Calculations on a Zn atom (bonded to 4 O; 3.82 Å from the defect) (the lower in coupling of 2 such) at interstitial H (charge +1; as a hydroxyl; nearest metals Ga at 2.4 Å, In at 2.5 Å, Zn at 2.6 Å, Zn at 2.7 Å and In at 3.2 Å) in non-crystalline In–Ga–Zn oxide with [In]:[Ga]:[Zn] = 2:1:3 with r²SCAN (remark: such values missed their lab check; a learned potential made the glass; includes a lasting rearrangement of the glass) yield an electric quadrupole interaction constant C_Q(⁶⁷Zn) of -19.7 MHz and an asymmetry ηQ of the quadrupole coupling tensor of 0.53.
Calculations on the C-H pair (C off-centre on a vacant Ni site and interstitial H) in NiSi [Pnma] (MnP type structure, 96-site supercell, 1.08 Å apart, sharing 3 host neighbours, C beside 3 Si and 1 Ni, H beside 6 Si) with r²SCAN yield a shortest hydrogen-silicon distance of 2.23 Å.
With r2SCAN+rVV10//rev-vdW-DF2, we obtain for CH2CH2OH adsorbed on Ir(111) precovered with 1.9 (Cp) per nm² (1.61 nm² cell) (remark: the same calculation in rev-vdW-DF2 missed its lab check on clean surfaces; the layer has a lower arrangement that the search missed; the clean surface's cell may differ in width) a change in adsorption energy relative to the clean surface (positive = weaker binding) of 0.24 eV.
With ωB97M-V/SMD//B3LYP-D4 with no outer waters, we obtain for [La(H3SiO4)2(H2O)6]+ in water (square antiprismatic, singlet, ligand bound by 2 O, protonated at O ×6; ligand, in any protonation state: silicate) a highest occupied molecular orbital (HOMO) energy of -10.382 eV, an orbital energy of the possibly diffuse LUMO of 0.297 eV, a ΔG_solv (implicit solvent) of -497.0 kJ mol⁻¹ and a μ (center-of-mass origin) of 23.32 D.
Calculations on a C atom (in CH3; bonded to 3 H, and to Si of the surface; one of 2 alike) of reacted AlMe2(OiPr) (split into Al (on N), 2 × CH3 (on Si) and C3H7O (on Si)) on pristine (0001) facet of β-phase Si3N4 (surface coverage 0.67 nm⁻²) with r2SCAN ΔSCF on r2SCAN+rVV10 geometries (remark: not checked against measurements; the surface is metastable, as it has a lower form; other products may be lower) yield a C 1s CLS (reference: C bonded to 3 H and Al in AlMe2(OiPr) gas) of -0.08 eV, an initial-state part of the C 1s shift (relative to C bonded to 3 H and Al in gaseous AlMe2(OiPr)) of 1.19 eV and a final-state effect on the C 1s BE shift relative to C bonded to 3 H and Al in gaseous AlMe2(OiPr) of -1.27 eV.
Calculations on a (001) CaTiO3/CaZrO3 perovskite SL (layer thicknesses of 1 and 1 cation planes, no external stress, P21 phase, pseudocubic a ≤ b) with PBEsol on r2SCAN+rVV10 geometries (remark: this method missed its lab check) yield an aa component of the electronic dielectric tensor of 5.16, an ε∞ (E ∥ b) of 5.21 and a c-axis electronic dielectric constant of 5.29.
With r²SCAN, we obtain for Be_i in amorphous Ni60Nb40 (initially placed in the largest voids and relaxed, averaged over sites) (remark: not checked against measurements; a learned potential made the glass; other atoms move most in some hops) a solution energy at the saddle point of the lowest-barrier hop, relative to bulk Be of 0.78 eV.
With HSE06 ΔSCF on r2SCAN+rVV10 geometries, we obtain for a surface O atom (bonded to 2 Hf, and to W of the adsorbate; 0.6 Å below the adsorbate-free surface's top heavy atom) beside intact adsorbed WCl6 on hydroxylated m-HfO2(-111) slab with 2.3 singly coordinated and 2.3 bridge-bonded OH groups per nm² of surface (surface coverage 0.76 nm⁻²) (remark: its lab check passed, but had no case like this; at best metastable, as a reacted form is lower; a bond of the surface opens) a binding energy Eb of the oxygen 1s level with respect to the vacuum level of the surface without adsorbates (calibrated to one measured line) of 536.56 eV and an O 1s binding energy shift relative to the substrate peak of 1.37 eV.
Calculations on W diffusing interstitially in Nb2N [P-31m, no. 162] with optB86b-vdW on r2SCAN geometries (remark: not checked against measurements; a lower path may be missing) yield an activation energy for migration within the (001) plane of 2.10 eV and an upper bound on the 3D migration barrier of 2.27 eV.
With r2SCAN+rVV10//rev-vdW-DF2, we obtain for the reaction Ni(tmeda)* → Ni(CH3N(CH2)CH2CH2N(CH3)CH3)* + H* on Al-terminated Ni2Al3(10-11) (tmeda: tetramethylethylenediamine) (remark: the same calculation in rev-vdW-DF2 missed its lab check) an activation energy from the adsorbed reactant of 1.48 eV.
Calculations on the transition structure for gas-phase silyl-group transfer between SiH2I2 and Si2Cl6 to form SiH2ISiCl3 and SiCl3I (on the singlet surface) with ωB97X-D3(BJ) yield a forming Si–I bond length of 2.49 Å and a Mayer bond index for the forming Si-I bond of 0.91.
Calculations on an O atom (bonded to 2 In and 1 Ga; 3.91 Å from the defect) at an O vacancy (charge 0; the missing O was bonded to 2 In and 1 Ga; nearest metals In at 1.6 Å, Ga at 1.6 Å, In at 2.3 Å, In at 3.2 Å and Ga at 3.5 Å) in amorphous In-Ga oxide (In:Ga = 3:1) with r²SCAN (remark: such values missed their lab check; a learned potential made the glass) yield a nuclear quadrupole coupling constant C_Q of ¹⁷O of 5.79 MHz and an asymmetry ηQ of the quadrupole coupling tensor of 0.38.